FeSc2SiGe (Imm2, No. 44) / HSE06 (remark: doubtful: it includes the strain energy of another functional's geometry) / mixing enthalpy with respect to Immm FeSc2Si2 and Immm FeSc2Ge2 115.2 meV per atom